Crystal; Symmetry; System; Functional; Average volume per atom [Å^3/atom]
B2NP; P-4m2; +4.5% strain applied along the [001] axis; optB88-vdW; 9.2